First-principles data

## monoclinic thallium gallium diselenide (space group C2/c, #15)
r2SCAN results
B0: 25 GPa

## Lu2Cr7N9 (space group C2/m)
HSE06 results
maximum on-site magnetic moment: 2.53 μB
spontaneous magnetization: 0.00 T
lowest energy among non-FM spin configurations, referenced to FM: -135 meV per magnetic atom

## monoclinic BiRuO₅ (space group P2₁, #4)
r2SCAN+rVV10 results
magnetic moment per atom: 0.00 μ_B/atom

## Al3P3N8 (space group P-1), no spin
HSE06 results
calculated minimum direct energy gap: 5.59 eV
density: 3.21 g/cm³